Within r2SCAN+rVV10, a lone Ru adatom on two epitaxial Zn monolayers strained to the in-plane lattice of the underlying Cu(111) (remark: not checked against measurements; the adatom is metastable, as it's lower once it enters or rearranges the surface; functionals disagree on its spin; the added element's arrangement is assumed) is found to have a minimum activation energy for surface diffusion by hopping of 0.564 eV.